r²SCAN+rVV10 predicts that the reaction O-AlMe(OiPr)* + H2O → O-Al(OH)(OiPr)* + CH4 (co-reactant's ligand exchange; following O-H* + AlMe2(OiPr) → O-AlMe(OiPr)* + CH4; the grafted Al is bonded to two O of the surface) on a-InGaZnO4 surface, OH coverage 6.9 nm⁻² (surface cell area 1.16 nm²) (remark: one patch of a glass that a learned potential made) has a zero-point energy correction to the activation energy from the adsorbed state of -0.11 eV, a change in the transition-state energy on including ZPE, versus separated reactants of 0.00 eV, a ZPE contribution to the adsorption energy of the precursor state before reaction of 0.11 eV and a change in the reaction energy on including ZPE, for separated reactants going to separated products of 0.04 eV. r²SCAN ΔSCF on r²SCAN+rVV10 geometries predicts that a C atom (in CH3; bonded to 3 H, and to 3 Ru of the surface) of reacted SiMe3(OEt) (split into C4H11OSi (on Ru) and CH3 (on Ru)) on pristine ruthenium (0001) substrate (areal coverage of 0.99 per square nanometer) (remark: not checked against measurements; other products may be lower) has a core-level C 1s binding-energy shift (relative to C bonded to 3 H and Si in gaseous SiMe3(OEt), after adding the adsorbate-free surface's work function) of -0.60 eV, an initial-state part of the C 1s shift (relative to C bonded to 3 H and Si in gaseous SiMe3(OEt), after adding the adsorbate-free surface's work function) of 2.74 eV and a final-state (screening) part of the C 1s shift (relative to C bonded to 3 H and Si in gaseous SiMe3(OEt), after adding the adsorbate-free surface's work function) of -3.34 eV. RPBE//rev-vdW-DF2 gives *MoOBr3 → *MoOBr2 + *Br on Mo(110) predosed with carbon to 8.9 atoms nm⁻² (1.12 nm² surface supercell) (remark: the surface itself rearranges; an adsorbed state may be short-lived; the layer has a lower arrangement that the search missed; may include a further rebuilding of the surface) a transition-state energy relative to the adsorbed reactant of 0.00 eV. r²SCAN+rVV10 predicts that the reaction O-Hf(C5H5)(NMe2)2* + iPrOH → O-Hf(C5H5)(NMe2)(OiPr)* + HNMe2 (co-reactant's ligand exchange; following O-H* + HfCp(NMe2)3 → O-Hf(C5H5)(NMe2)2* + HNMe2; the grafted Hf is bonded to one O of the surface) on α-cristobalite SiO2(101) with 4.9 Q3 silanols (single Si-OH) per nm² (surface cell area 1.63 nm²) (remark: not checked against measurements; other bonds change too) has a reaction energy with both reactants and products at infinite separation of -0.78 eV, an energy of the adsorbed products relative to the separated reactants, before desorption of -1.23 eV and a ΔE_des of the gaseous product of 0.45 eV. rev-vdW-DF2 gives substitutional Ga at a lattice site 2.0 Å below the ferromagnetic Ni(111) surface a height of Ga relative to the top atomic plane of the clean surface of -1.97 Å, an off-site displacement of Ga of 0.02 Å, a nearest-neighbor Ga–Ni distance of 2.48 Å, a Bader charge of the gallium atom of 0.47 e, a change in the slab's magnetic moment of -2.4 μB and a largest shift in a host atom's position of 0.05 Å. HSE06 on r²SCAN+rVV10 geometries gives a t-HfO2 (100) slab in vacuum (P42/nmc, 8 cation layers) (clean surfaces, biaxial strain ε = +3%, indices of the 3.6 × 3.6 × 5.2 Å bulk cell) (remark: not checked against measurements) an E_bulk(parent crystal, same strain) − E_bulk(monoclinic P21/c, unstrained) of 198.2 meV per cation.